{"formula": "Cu₂CdSiSe₂Te₂", "sg": "Fmm2", "xc": "r²SCANh", "calculated band gap [eV]": 1.1}
{"formula": "Pb₂Bi₂STe₄", "sg": "R3m", "xc": "r²SCAN", "remark": "doubtful: it includes the strain energy of another functional's geometry", "formation energy [eV/atom]": -0.3}
{"formula": "Pt₃Au₂Cu", "sg": "P3̄m1", "case": "-1.5% uniaxial strain along [1-100], other dimensions held", "xc": "EAM (force field)", "lowest optical phonon at the zone centre (negative if imaginary) [cm⁻¹]": 30.78}
{"formula": "LuSc3O6", "sg": "R-3", "xc": "PBEsol0+SOC", "calculated smallest direct gap [eV]": 6.605}
{"formula": "SnGeO₃", "sg": "R3m", "xc": "MACE-MPA-0 (machine-learned potential)", "formation energy [eV/atom]": -1.4}
{"formula": "LaCrO₄", "sg": "I4₁/a", "xc": "MACE-MPA-0 (machine-learned potential)", "shear modulus (Hill average) [GPa]": 39.35, "Young's modulus (Hill average) [GPa]": 106.3, "highest zone-centre vibration of the computed cell [cm⁻¹]": 736.3, "Poisson's ratio (Hill average)": 0.351, "longitudinal speed of sound in a polycrystal [km/s]": 5.785, "transverse speed of sound in a polycrystal [km/s]": 2.773}
{"formula": "B11 TiAu", "sg": "P4/nmm", "case": "+2.4% uniaxial strain along [001], other dimensions held", "xc": "HISS", "lowest optical phonon at the zone centre (negative if imaginary) [cm⁻¹]": 102.0}
{"formula": "Sn₃PbGe₄Si₄", "sg": "P1", "xc": "LAK", "remark": "doubtful: it includes the strain energy of another functional's geometry", "formation energy [eV/atom]": 0.2}
{"formula": "KTaF₆", "sg": "Fm3̄m", "case": "on the lattice of RbTaF6", "xc": "HSE", "remark": "without LO-TO splitting", "highest zone-center phonon frequency [cm-1]": 691}
{"formula": "NaRhSe₂", "sg": "R3̄m", "case": "on the lattice of NaRhS2", "xc": "LDA", "remark": "doubtful", "mean electronic relative permittivity": 15.48, "long-wavelength refractive index (mean over directions)": 3.935}
{"formula": "Au₃InSb₂", "sg": "I4/mmm", "xc": "r²SCAN", "lattice constant a [Å]": 3.974, "lattice constant c [Å]": 17.62, "density [g/cm³]": 11.33, "mean distance to the nearest neighbour [Å]": 2.780}
{"formula": "B3 MgTe", "xc": "BLYP", "remark": "doubtful: it includes the strain energy of another functional's geometry", "energy relative to the R3m structure [meV/atom]": -0.25}
{"formula": "Ta₄Nb₂V", "sg": "Cmmm", "xc": "PET-OMAD-S (machine-learned potential)", "bulk modulus [GPa]": 175}
{"formula": "Li3BrICl", "sg": "Cc", "xc": "PBEsol+D3(BJ)", "remark": "doubtful", "hole mass (harmonic mean over directions) [m_e]": 1.745}
{"formula": "NaZn₂AlTe₄", "sg": "I4̄2m", "xc": "r²SCAN", "density [g/cm³]": 4.590, "mean distance to the nearest neighbour [Å]": 2.680, "lattice constant a [Å]": 6.433, "lattice constant c [Å]": 12.08, "mean distance from the Na site to its 4 nearest neighbours [Å]": 2.942}
{"formula": "Mg3Sc2Fe", "sg": "P4/mmm", "xc": "r²SCAN-L", "formation energy [eV/atom]": -0.1}
{"formula": "BAl6P6As", "sg": "R3m", "xc": "PET-MAD-S 1.6 (machine-learned potential)", "lowest optical phonon at the zone centre (negative if imaginary) [cm⁻¹]": 52.97}
{"formula": "perovskite KZnF3", "sg": "Pm-3m", "case": "at 20 GPa", "xc": "HISS", "calculated smallest direct gap [eV]": 10.87}
{"formula": "Nb₄Co₃Ir₅", "sg": "P2/m", "xc": "PBEsol+SOC", "net magnetic moment [μB/atom]": 0.2}
{"formula": "Ta2MoW3", "sg": "Cmmm", "xc": "GGA-PBEsol", "bulk modulus [GPa]": 276}
{"formula": "Y4Te3SeS3", "sg": "C2", "xc": "r²SCAN", "mean electronic relative permittivity": 7.460, "long-wavelength refractive index (mean over directions)": 2.731}
{"formula": "Ti₃Ir₂NiAl₃", "sg": "P6̄2m", "case": "+1.5% biaxial strain in the (0001) plane", "xc": "r²SCAN", "lattice constant a [Å]": 7.218, "lattice constant c [Å]": 2.982, "density [g/cm³]": 8.239, "mean distance to the nearest neighbour [Å]": 2.566, "shortest distance from Al to its first shell of neighbours [Å]": 2.424, "longest distance from Al to its first shell of neighbours [Å]": 2.424}
{"formula": "TaNbInC", "sg": "P6̄m2", "xc": "PET-MAD-S 1.6 (machine-learned potential)", "formation energy [eV/atom]": -0.5}
{"formula": "K3Na3H4F2", "sg": "Cm", "xc": "HSE", "mean electron effective mass [m_e]": 0.63}